Calculated properties

formula	space group	method	result
EuLi$_{2}$Pb	Fm$\bar{3}$m, no. 225	r2SCAN+rVV10	K$_{0}$ 34 GPa
Br$_{2}$NbSe$_{2}$	P$\bar{1}$, no. 2	PBE	mass density 4.40 g/cm³; decomposition energy (negative if stable) 1 meV per atom; E$_{coh}$ 3.78 eV/atom
B$_{2}$CsO$_{6}$Ta	P$\bar{1}$, no. 2	r²SCAN	shear modulus 23 GPa; E 56 GPa
BaLiSb	P$\bar{6}$m2, no. 187	HSE06	calculated direct gap E$_{g}$^dir 1.25 eV